Within r2SCAN ΔSCF, a Ga atom (neighbours O at 1.85, 1.87, 1.87 and 1.90 Å; nearest metal Ga at 3.09 Å; 2.34 Å from the defect) at an O vacancy (charge +2; the missing O was bonded to 1 In and 2 Ga; nearest metals Ga at 2.0 Å, Ga at 2.3 Å, In at 2.5 Å, Ga at 2.9 Å and Ga at 3.1 Å) in amorphous oxide of In and Ga in the atomic ratio 1:2 (remark: not checked against measurements; a learned potential made the glass; without the cell's charged background, about 0.2 eV higher per unit of positive charge) is found to have a core-electron binding energy shift ΔCEBE of Ga 2p from the Ga mean in the defect-free film of 0.53 eV.

An O atom (bonded to 3 In; 3.16 Å from the defect) at an O vacancy (charge 0; the missing O was bonded to 4 In; nearest metals In at 1.9 Å, In at 2.2 Å, In at 2.3 Å, In at 2.7 Å and In at 3.9 Å) in amorphous 4:1:1 indium-gallium-zinc oxide was studied in r²SCAN (remark: not checked against measurements; a learned potential made the glass; with the core hole its sign may differ), where its ΔEB(O 1s, initial state) with respect to the pristine-film O average equals -0.45 eV and its initial-state chemical shift of the O 1s XPS binding energy from the same atom's defect-free value equals 0.10 eV.

Within rev-vdW-DF2//r2SCAN+rVV10, the etch step CH3F(g) → CH3 (on 1 Ge) + F (on 1 Si) (CH3F breaking its C-F bond) on bare Si0.5Ge0.5(100) with buckled dimers (p(2×2)) (simulation cell of 1.22 nm²) (remark: not checked against measurements; one random arrangement of the alloy) is found to have an energy of adsorption before reaction (negative = favourable) of -0.34 eV and a ΔE (separated reactants → product) of -2.75 eV.

Within PBEsol ΔSCF on r2SCAN+rVV10 geometries, an Al atom (in C4H10AlO2; bonded to 2 O, and to 3 O of the surface) of the adsorbed product of the step O-AlMe(OiPr)* + H2O2 → O-Al(OMe)(OiPr)* + H2O (earlier: AlMe2(OiPr) monomer binds at O-H and loses Me as CH4) on hydroxylated (0001) surface of α-Al2O3 with a bridging OH density of 15.3 nm⁻² (adsorbate coverage of 0.73 per nm²) (remark: not checked against measurements; the product may have lower forms) is found to have an Al 2p3/2 binding energy shift vs. gaseous dimethylaluminum isopropoxide (reference Al bonded to O and 2 C) of -1.91 eV.

the gas-phase dissociative electron attachment e⁻ + Mg(SiMe3)2 → Mg(SiMe3)⁻ + SiMe3 was studied in ωB97M-V//ωB97X-D3(BJ) (remark: not checked against measurements), where its thermochemical threshold at 0 K equals 1.41 eV.

An In atom (bonded to 5 O at 2.06 to 2.27 Å) in amorphous oxide of In and Ga in the atomic ratio 3:1 (quenched, defect-free, sample ID 6) was studied in LAK on r2SCAN geometries (remark: such values missed their lab check, which had only other elements; a learned potential made the glass), where its ¹¹⁵In NMR quadrupolar coupling parameter C_Q equals 353 MHz.

Within r2SCAN+rVV10, initially bare Cu2O(111), after adsorbing 4.8 HCl per nm² (1.24 nm² cell) (remark: a rebuilt layer, which a real surface needn't reach; from a provisional projection) is found to have a ⟨ICOHP⟩ of Cl–Cu bonds, added Cl bound to 1 Cu of -3.24 eV and an ICOBI-derived mean bond order of Cl–Cu bonds formed by added Cl having 1 Cu in the first coordination shell of 0.48.

Within r²SCAN, an excess carbon atom in a-W64B20N16 (in one cell, at the highest saddle of the easiest endless path, with nearby atoms W 1.95, W 1.97, W 2.04, W 2.48 Å away, without zero-point energy) (remark: not checked against measurements; a site's energy may be too low, if the glass itself settled; a most stable site has a host atom moved to another place, and a lower one may have been missed; for H in metallic glasses such barriers are mostly above the measured ones; a learned potential made the glass) is found to have an activation energy of the diffusion coefficient of 2.77 eV.

The Ti_Al + H_i defect complex in cubic ruthenium aluminide (Pm-3m) (CsCl-type structure, 108-site supercell) was studied in PBEsol on rescaled r2SCAN geometries (remark: not checked against measurements; only an order of magnitude, with no vibrational entropy), where its log₁₀ K_pair at 100 °C (dilute-limit equilibrium ratio of pair concentration to the product of isolated-solute concentrations, all per host atom) equals 2.6 and its log₁₀ K_pair at 400 °C (dilute-limit equilibrium ratio of pair concentration to the product of isolated-solute concentrations, all per host atom) equals 1.7.

Within LC-ωPBE-D3(BJ)/SMD//B3LYP-D4, the combined attack of HF and H3O⁺ on an Al(NH2)2(NH3)-NHAl(NH2)2(NH3) cluster representing AlN with Al–N bond rupture in aqueous medium (pathway with the new ligand coordinating to the metal first, 3 additional explicit waters, preformed etchant complex at 1 mol/L) (remark: this method missed its lab check; includes the metal's uptake of water; the metal may hold too few waters; forms with a further bridge, which can be much lower, were left out) is found to have a ΔG of the reactant complex vs. separated reactants (25 °C) of -435.7 kJ mol⁻¹, an activation free energy from the separated reactants to the first transition state (Al–F bond formation) at 25 °C of -395.3 kJ mol⁻¹, a ΔG of the intermediate vs. separated reactants (bond intact, new ligand other than H2O on the metal, 25 °C) of -463.8 kJ mol⁻¹, a ΔG(isolated reactants → transition state 2) for cleavage of the Al–N bond at 25 °C of -385.2 kJ mol⁻¹ and a free energy of the product complex with respect to the isolated reactants at 25 °C of -487.7 kJ mol⁻¹.

Within optB88-vdW//rev-vdW-DF2, the reaction Ir(EtCp)(cod)* → Ir(cyclo[C(CHCH3)CHCHCHCH])(cod)* + H* on Ir(211) precovered with 5.5 H per nm² (1.82 nm² cell, cod: 1,5-cyclooctadiene) (remark: the same calculation in rev-vdW-DF2 missed its lab check on clean surfaces' barriers; any barrier to entering the layer is left out) is found to have an apparent activation energy relative to the gas-phase reactant of -1.97 eV.

Within rev-vdW-DF2, the band of the umbrella of CH3 bonded to O (one mode per cell) at the reacting site after the step O-HfCl3* + MeOH → O-HfCl2(OMe)* + HCl (earlier: HfCl4 binds at O-H and loses Cl as HCl) on α-cristobalite SiO2(101) surface with 4.9 single silanol groups per nm² (in-plane cell area of 1.6 nm²) (remark: such values missed their lab check in r2SCAN+rVV10; the product may have lower forms) is found to have a harmonic normal-mode frequency of 1426 1/cm.